First-principles data

Crystal & Symmetry & Case & Theory & Result \\
\hline
YPt2Zn4 & I4/mmm & - & r2SCAN meta-GGA & transport spin polarisation Pt (negative for minority spin) 0.00 %; ωp,min over all directions 4.19 eV; largest principal plasma frequency 5.12 eV; resistivity–mean free path product 15.9 10⁻¹⁶ Ω m²; product of bulk resistivity and mean free path along the most favourable axis 14.5 10⁻¹⁶ Ω m²; ρλ along the worst axis 19.6 10⁻¹⁶ Ω m² \\
monoclinic Pd(HF2)F4 & No. 15 & - & r2SCAN meta-GGA & modulus of rigidity 10 GPa; Young's modulus (Y) 24 GPa \\
tetragonal Na8BeAl4Si7O24Cl2 & No. 81 & - & r2SCAN meta-GGA & modulus of rigidity 29 GPa; Young's modulus (Y) 64 GPa \\
Ti2AlSi3 & Amm2 & - & r2SCAN+rVV10, from the optical spectrum & free-carrier plasma energy 3.40 eV \\
Ti4SiC2 & Cmcm & - & r2SCAN meta-GGA & modulus of rigidity 123 GPa; Young's modulus (Y) 304 GPa \\
tetragonal Sc2Mg2Ag & No. 139 & - & r2SCAN meta-GGA & incompressibility 57 GPa \\
orthorhombic lithium zinc silicate (Li2ZnSiO4) & No. 31 & - & r2SCAN meta-GGA & static εr 6.2 \\
Ga2SbP & I-42d & - & r2SCAN+rVV10 & density ρ 5.08 g/cm^3; energy relative to competing phases 34 meV atom⁻¹; energy of cohesion 3.43 eV atom⁻¹ \\
ScGaO3 & C2/m & temperature: 300 & Boltzmann equation in r2SCAN & average lattice thermal conductivity at 300 K from the Boltzmann transport equation with r2SCAN 22.43 W/(m·K); minimum over directions of the r2SCAN lattice thermal conductivity (LTC) at 300 K 16.13 W/(m·K); anisotropy factor κ_lat(max)/κ_lat(min) at T = 300 K from the BTE with the r2SCAN meta-GGA 2.03; mean relative spectral width of the phonon modes at 300 K from Boltzmann transport theory at the r²SCAN level 0.99 %; ratio of coherence conductivity κc to total lattice thermal conductivity κL at 300 K (BTE with the r2SCAN functional) 1.32 % \\
trigonal Sc2Rh3Zn & No. 164 & - & r2SCAN meta-GGA & rms electron velocity at the Fermi level 7.29 10⁵ m/s; intraband plasma frequency for a-axis polarisation 4.72 eV; intraband plasma frequency for b-axis polarisation 4.72 eV; c-axis plasma frequency 4.46 eV \\
Ag2GeTe2Se & Cmc21 & - & Boltzmann equation in r2SCAN & mode-averaged phonon linewidth normalized by frequency at 300 K with the r2SCAN meta-GGA 8.3 % \\
orthorhombic platinum digermanide (PtGe2) & No. 58 & - & r2SCAN meta-GGA & modulus of rigidity 59 GPa; Young's modulus (Y) 154 GPa \\